formula  space group  case  method  remark  result
iron(II) sulfide  Pnma, #62  (001) facet, 11.1 Å film  DFT (PBE)  doubtful  electronic density of states near the Fermi level (within about 0.2 eV) 0.794 states/eV per atom
cobalt nickel arsenide (CoNiAs2)  P-3m1, #164  (11-20) facet, 3.6 Å film  DFT (PBE)  -  electronic density of states near the Fermi level (within about 0.2 eV) 0.487 states/eV per atom
Bi2Te3-type indium(III) telluride  -  freestanding sheet, 3 layers  DFT-LDA  -  electronic density of states near the Fermi level (within about 0.2 eV) 0.353 states/eV per atom
thorium bismuth selenide (ThBiSe)  P4/nmm, #129  (100) facet, 10.8 Å film  r2SCAN meta-GGA  -  electronic density of states near the Fermi level (within about 0.2 eV) 0.472 states/eV per atom
V-Zn compound VZn3  Pm-3m, #221  -  LDA (VWN)  -  electronic density of states near the Fermi level (within about 0.2 eV) 0.473 states/eV per atom; ⟨vF⟩ 3.734 10⁵ m/s
Ni-Ag-In compound NiAgIn4  I422, #97  (100) facet, 10.2 Å film  DFT (PBEsol)  -  electronic density of states near the Fermi level (within about 0.2 eV) 0.508 states/eV per atom
CaNi2Si  P63/mmc  (10-10) surface, 10.3 Å film  DFT (PBE)  -  electronic density of states near the Fermi level (within about 0.2 eV) 0.553 states/eV per atom
Ni  -  (001) film, about 9 Å thick, with Fe for the outermost Ni  DFT (PBEsol)  -  electronic density of states near the Fermi level (within about 0.2 eV) 1.280 states/eV per atom; spin polarization ratio near the Fermi energy -66.01 %; highest spin magnetic moment among all atomic sites 2.676 μ_B